Calculated properties

| Compound | Symmetry | System | Functional | Remark | Result |
|---|---|---|---|---|---|
| A-type Y2O3 | P-3m1 | (0001) surface | band alignment (HSE06, as a correction to r2SCAN) | - | E$_{CBM}$ − E$_{CBM}$(GaAs) at the HSE06 level 2.55 eV; HSE06 valence band offset (hole barrier) from GaAs 1.84 eV; limiting energy barrier from GaAs at the lowest-energy facet with the HSE06 hybrid functional 1.84 eV |
| CaYNiTaO6 | Pc | (010) surface, against: GaAs | band alignment (HSE06, as a correction to r2SCAN+U) | about 0.4 eV more on a face of like energy | E$_{CBM}$ − E$_{CBM}$(GaAs) at the HSE06 level 1.40 eV; limiting energy barrier from GaAs at the lowest-energy facet with the HSE06 hybrid functional 1.40 eV |